Simulation summary

* tetragonal ZnPr$_{2}$Si (P4/mmm, tetragonal): SevenNet-0 (machine-learned potential) Voigt–Reuss–Hill shear modulus 16.08 GPa, Young's modulus (Voigt–Reuss–Hill average) 43.82 GPa, elastic stiffness coefficient c$_{11}$ 75.55 GPa, elastic stiffness coefficient c$_{12}$ 31.21 GPa, elastic stiffness coefficient c$_{13}$ 48.94 GPa, elastic stiffness coefficient c$_{33}$ 71.95 GPa
* Ta2Ni2AlIn (P-4m2): LDA (remark: without LO-TO splitting) highest optical phonon frequency at Γ 328 1/cm